Calculated properties

When an isolated sheet of copper(II) oxide is calculated with PET-OMAD-S (machine-learned potential), the average two-dimensional elastic modulus E_2D is 149.8 N/m.
We ran DFT (PBE) on an isolated sheet of titanium(IV) sulfide and found that its average two-dimensional elastic modulus E_2D is 70.30 N/m.
When a sheet of GaTe is calculated with DFT (LDA), the average two-dimensional elastic modulus E_2D is 62.40 N/m.
When an isolated sheet of SnSiCS is calculated with PET-OMat-S (machine-learned potential), the average two-dimensional elastic modulus E_2D is 67.46 N/m.